| crystal | symmetry | case | method | result |
|---|---|---|---|---|
| chalcopyrite AgAlS2 | #122 | tin at the silver position, 1 of 8 replaced | r²SCAN | unit-cell edge length a 5.860 Å; cell parameter along the c axis 10.13 Å; avg. dopant–NN distance (4 neighbors) 2.786 Å; ΔV/V (per-atom volumes) 2.382 % |
| NbIr | #51 | gold at the niobium position (site 2 of 2), 1 of 12 replaced | HSE06 | density of states within about 0.4 eV of the Fermi energy 0.564 states/eV per atom |
| La6CuSe5 | #12 | - | r²SCAN+D4 | density of states within about 0.4 eV of the Fermi energy 0.608 states/eV per atom |
| Ba2CaUO6 | #14 | neutral vacancy on the uranium sublattice, simulation box of 40 atoms | GGA-PBEsol | average displacement of first-nearest-neighbor atoms away from the defect site -0.132 Å; greatest distance moved by any host atom 0.895 Å |